{"formula": "wurtzite AlN", "sg": "P6₃mc, hexagonal", "case": "Al-site K (KAl), charge -1, spin 1/2, about Cs symmetry, nucleus: Al with 4 N at 1.87 to 1.90 Å, 4.48 Å from the atom with the most spin, mean of 2 alike", "xc": "DD-PBE0 on HSE06 geometries", "remark": "the isotropic part lacks core polarization", "²⁷Al isotropic hyperfine coupling constant [MHz]": 4.91, "axial part b of the aluminum-27 hyperfine interaction (A∥ = A_iso + 2b) [MHz]": 1.52}
{"formula": "alpha-Al2O3", "sg": "R-3c", "case": "Mo on Al's site, charge -1, spin 1, about C3 symmetry, nucleus: Al with 6 O at 1.88 to 2.00 Å, 2.53 Å from the atom with the most spin", "xc": "r²SCAN on HSE06 geometries", "remark": "the isotropic part lacks core polarization", "²⁷Al isotropic hyperfine coupling constant [MHz]": -14.6, "axial part b of the aluminum-27 hyperfine interaction (A∥ = A_iso + 2b) [MHz]": 0.13}